crystal; symmetry; case; method; remark; net spin moment of the cell [μB]; largest spin moment on one atom [μB]
LaYTa2O8; P2, No. 3; neutral Ta interstitial, 24-atom supercell; DFT-PBEsol; -; 1; 0.194
Al4P3Sb; R3m, No. 160; neutral antisite Al on the P sublattice (site 2 of 3), 32-atom supercell; r2SCAN+rVV10; doubtful: the moment doesn't fit the electron count, so bands are partly filled on this k-mesh; 1.182; 0.117
Ba2LaRuO6; R-3; Ir substituting for Ru, 14.3% Ir; DFT-PBE; doubtful: the moment doesn't fit the electron count, so bands are partly filled on this k-mesh; 15.74; 1.858
BAs (boron monoarsenide); -; Si atom occupying a B lattice site in a sheet, 1/16 substitution; DFT-PBEsol; -; 1; 0.437
GeSi5N8; I-4; neutral N vacancy (next to 3 Si), 28-atom cell; DFT-PBE; -; 1; 0.180
In4Sb3As; P-43m, No. 215; neutral In vacancy defect, 32-atom supercell; DFT-PBEsol; doubtful: the moment doesn't fit the electron count, so bands are partly filled on this k-mesh; 0.877; 0.055
MgMn3Te4; P-4m2; neutral Mn vacancy (site 1 of 2), 32-atom cell; DFT-PBE; -; 3; 4.308
GaAlN2; Pmc21, No. 26; neutral H at an interstitial site, 32-atom supercell; DFT-PBEsol; -; 1; 0.429
TiO2; C2221; neutral Ti vacancy, 36-atom cell; DFT-PBE; -; 2; 0.407
BiBr3 (bismuth tribromide); P-31m, No. 162; Te atom occupying a Br lattice site, 5.56% Te doping; r2SCAN+rVV10; -; 1; 0.468
hexagonal gallium(III) nitride; -; Zn atom occupying a Ga lattice site, 1/18 substitution; SCAN; doubtful; 0.421; 0.029
InAlN2; P3m1, No. 156; Mg atom occupying an Al lattice site (site 1 of 3), 1/9 substitution; DFT-PBEsol; doubtful; 0.244; 0.030
β-germanium(IV) nitride; -; neutral Ge vacancy defect, 28-atom supercell; DFT-PBE; -; 4.001; 0.645
beta-trisilicon tetranitride; -; O atom occupying a N lattice site (site 2 of 2), 1/16 substitution; DFT (LDA); doubtful; 0.000; 0.000
ZrSi2N4; Pm, No. 6; O atom occupying a N lattice site (site 3 of 8), 6.25% O doping; r2SCAN+rVV10; -; 1; 0.119
GaAlO3; Cm, No. 8; Ge atom occupying an Al lattice site (4-fold site), 25% Ge doping; PBE+D3(BJ); doubtful: the moment doesn't fit the electron count, so bands are partly filled on this k-mesh; 0.531; 0.116